{"compound": "orthorhombic HfO2", "space_group": "Pca21", "system": "Mg–Si complex (MgHf–SiHf), charge -3, spin 1/2, about C1 symmetry, nucleus: Hf with 7 O at 2.08 to 2.21 Å, 3.3 Å from the atom with the most spin", "method": "PBEsol on HSE06 geometries", "remark": "the electron may be partly the host's own", "Voronoi spin population of the atom [electrons]": 0.006}
{"compound": "zinc-blende InP", "space_group": "F-43m", "system": "In on P's site, charge +3, spin 1/2, about Cs symmetry, nucleus: In with 4 P at 2.54 to 2.58 Å, 6.51 Å from the atom with the most spin, mean of 2 alike", "method": "PBEsol on HSE06 geometries", "remark": "this charge is never the stable one", "Voronoi spin population of the atom [electrons]": 0.005}